When Zn₃P₂(001)/DyCl₃(001) is calculated with r2SCAN+rVV10 with HSE06 band edges (remark: 4f levels left out), the valence band step from DyCl₃ to Zn₃P₂ is 4.49 eV and the conduction band step from DyCl₃ to Zn₃P₂ is 0.876 eV. We ran r2SCAN+rVV10 on PbF₂(110) (fluorite structure) with a Rh(111) overlayer and found that its interfacial spacing d is 2.26 Å. We ran r2SCAN+rVV10 on MgO(100) on an InGaP₂(001) [zincblende (100)] substrate, fit 2 and found that its work of separation per unit area is 0.772 J/m2, its minimum distance across the interface d_min is 1.99 Å and its interface dipole (ID) is -1.80 eV. When Si₂N₂O(010)/ScAlO₃(110) is calculated with r2SCAN+rVV10 with HSE06 band edges, the valence band step from ScAlO₃ to Si₂N₂O is 0.358 eV and the conduction band step from ScAlO₃ to Si₂N₂O is 0.473 eV. When Al(100) on a NaAlF₄(010) substrate is calculated with r2SCAN+rVV10, the minimum distance across the interface d_min is 3.23 Å and the interface dipole (ID) is 0.256 eV. When InAs(111)A on a BaAl₂O₄(0001) substrate is calculated with r2SCAN+rVV10, the work of separation per unit area is 0.993 J/m2, the minimum distance across the interface d_min is 2.18 Å and the interface dipole (ID) is 2.20 eV. When MoSi₂ in contact with CdS(0001) is calculated with r²SCAN, the interfacial energy is 1.40 J/m2. We ran r2SCAN+rVV10 with HSE06 band edges on KLuS₂(101̄4)/PbSe(111) and found that its valence band step from PbSe to KLuS₂ is -1.34 eV and its conduction band step from PbSe to KLuS₂ is 1.63 eV. When Cu₂WS₄(001) on a rhombohedral MoS₂(0001) substrate is calculated with r2SCAN+rVV10, the work of separation per unit area is 0.286 J/m2, the minimum distance across the interface d_min is 3.40 Å and the interface dipole (ID) is -0.0642 eV. When Pm-3n V3Sb(100) on Pm-3n V3Si(100) is calculated with r2SCAN+rVV10, the work of separation per unit area is 5.88 J/m2, the minimum distance across the interface d_min is 2.34 Å and the work function of V₃Sb minus that of V₃Si is -0.781 eV. When Fm-3m YP(100) on R-3m CaCN2(01-12) is calculated with r2SCAN+rVV10, the minimum distance across the interface d_min is 2.41 Å and the interface dipole (ID) is 1.09 eV. When Pnnm FeP2(101) on Pm-3m BaSnO3(100) is calculated with r2SCAN+rVV10 with HSE06 band edges, the valence band step from BaSnO₃ to FeP₂ is 1.60 eV and the conduction band step from BaSnO₃ to FeP₂ is 0.628 eV. We ran r2SCAN+rVV10 on Fm-3m HoTe(100) on Pnnm CuSe2(101), fit 4 and found that its work of separation per unit area is 2.16 J/m2, its minimum distance across the interface d_min is 2.66 Å and its work function of HoTe minus that of CuSe₂ is -1.73 eV. When I4/mmm VNi3(112) on C2/c Pd5B2(201) is calculated with r2SCAN+rVV10, the work of separation per unit area is 3.88 J/m2, the minimum distance across the interface d_min is 2.00 Å and the work function of VNi₃ minus that of Pd₅B₂ is 0.196 eV. When ThCl₄(001)/RbI(100) is calculated with r2SCAN+rVV10 with HSE06 band edges, the valence band step from RbI to ThCl₄ is -2.20 eV and the conduction band step from RbI to ThCl₄ is -1.72 eV. When Fm-3m Ag(100) on Pnma Mg2SiO4(101), fit 2 is calculated with r2SCAN+rVV10 with HSE06 band edges (remark: this method failed a lab check: a barrier's change between two metals on one substrate), the electron barrier height is 3.71 eV and the hole barrier height is 3.07 eV. We ran r2SCAN+rVV10 on ZrN(100) on a Ca₂SnO₄(101) substrate (remark: this method failed a lab check: work of separation) and found that its work of separation per unit area is 1.46 J/m2. When Nb(110) on a GaBO₃(101̄1) substrate is calculated with r2SCAN+rVV10 (remark: this method failed a lab check: work of separation), the work of separation per unit area is 2.37 J/m2. We ran r2SCAN+rVV10 with HSE06 band edges on an Al(100)/Ba₂SnO₄(001) Schottky contact (remark: this method failed a lab check: a barrier's change between two metals on one substrate) and found that its electron barrier height is 0.969 eV and its hole barrier height is 3.45 eV. We ran r2SCAN+rVV10 on P21/c XeF4(10-2) on F-43m InP(110) and found that its work of separation per unit area is 2.52 J/m2, its minimum distance across the interface d_min is 1.60 Å and its interface dipole (ID) is 3.73 eV. We ran r2SCAN+rVV10 on Fm-3m Au(110) on P-4m2 InGaAs2(100) [zincblende (110)] (remark: this method failed a lab check: work of separation) and found that its work of separation per unit area is 1.51 J/m2. When Pm-3m PrHg(110) on Fm-3m PbTe(110) is calculated with r2SCAN+rVV10, the minimum distance across the interface d_min is 3.15 Å and the interface dipole (ID) is -0.701 eV. We ran r²SCAN on fluorite-type NiSi₂ and found that its bulk modulus B0 is 163 GPa. When P6/mmm TaB2(10-12) on P-4m2 InGaSb2(001) [zincblende (100)] is calculated with r2SCAN+rVV10 (remark: this method failed a lab check: work of separation), the work of separation per unit area is 2.21 J/m2. When La(111) on SrHfO3(001) (orthorhombic perovskite structure) is calculated with r2SCAN+rVV10, the interfacial spacing d is 1.65 Å. When ZrNi₃(101̄1) on a Th₃N₄(0001) substrate is calculated with r2SCAN+rVV10 (remark: this method failed a lab check: work of separation), the work of separation per unit area is 2.48 J/m2. When Sn(100) on a hexagonal C(0001) substrate is calculated with r2SCAN+rVV10, the work of separation per unit area is 0.375 J/m2, the minimum distance across the interface d_min is 3.66 Å and the work function of Sn minus that of C is -0.167 eV. We ran r2SCAN+rVV10 on R3m RbIO3(11-20) on P-4m2 AlGaAs2(112) [zincblende (110)], fit 2 and found that its work of separation per unit area is 0.684 J/m2, its minimum distance across the interface d_min is 1.84 Å and its interface dipole (ID) is -2.01 eV. We ran r2SCAN+rVV10 on Zr(101̄1) on an AuSn₄(001) substrate and found that its work of separation per unit area is 2.89 J/m2, its minimum distance across the interface d_min is 2.89 Å and its work function of Zr minus that of AuSn₄ is -0.460 eV. We ran r2SCAN+rVV10 on P-3m1 TiTe2(0001) on Pm-3n Nb3Te(111) and found that its work of separation per unit area is 1.81 J/m2, its minimum distance across the interface d_min is 2.79 Å and its work function of TiTe₂ minus that of Nb₃Te is 1.31 eV. We ran DD-RSH-CAM on Mg1 O4 Sc2 in Pnma and found that its theoretical electronic band gap is 7.31 eV. When NbSb₂(201̄) on an Al(111) substrate is calculated with r2SCAN+rVV10, the work of separation per unit area is 1.37 J/m2, the minimum distance across the interface d_min is 2.70 Å and the work function of NbSb₂ minus that of Al is 0.688 eV.